DFT-r2SCAN run on Ba2SrAg (space group Pnma), (010) surface, 16.6 Å film finished: workfunction = 2.28 eV
DFT-HSE06 run on Hf5SnSb2 (space group I4/mcm), (101) surface, 12.5 Å film finished: workfunction = 3.90 eV
DFT-r2SCAN run on tetragonal Ir-Rh compound Ir2Rh (space group I4_1/amd), (0 0 1)-oriented surface, t_film = 5.7 Å finished: workfunction = 5.19 eV
DFT (LDA) run on orthorhombic CuPtSb (copper platinum antimonide) (space group Cmce), (0 0 1)-oriented surface, t_film = 9.7 Å finished: workfunction = 4.83 eV
rev-vdW-DF2 run on rhombohedral Co-Cu compound CoCu (space group R-3m), (11-20)-oriented surface, t_film = 7.4 Å finished: workfunction = 4.64 eV
DFT-r2SCAN run on tetragonal CaAg4P2 (calcium silver phosphide) (space group P4_2/mnm), (0 0 1)-oriented surface, t_film = 8.2 Å finished: workfunction = 4.76 eV
DFT-PBEsol run on trigonal C1 N3 Nb3 W1 (space group P3m1), (11-20)-oriented surface, t_film = 7.3 Å finished: workfunction = 4.23 eV
DFT-PBEsol run on Pd8Al (space group I4/mmm), (001) surface, 7.7 Å film finished: workfunction = 5.08 eV
N12 run on Zr2SSeTe2 (space group Pm), sheet, 2 layers (remark: doubtful) finished: workfunction = 4.53 eV
r2SCAN+SOC run on La3Bi2S (space group P-3m1), (11-20) surface, 4.5 Å film finished: workfunction = 2.89 eV
DFT-HSE06 run on TaW (space group Fd-3m), (110) surface, 9.1 Å film finished: workfunction = 4.90 eV
DFT-HSE06 run on cementite-type Cr3C, (0 0 1)-oriented surface, t_film = 11.2 Å finished: workfunction = 4.55 eV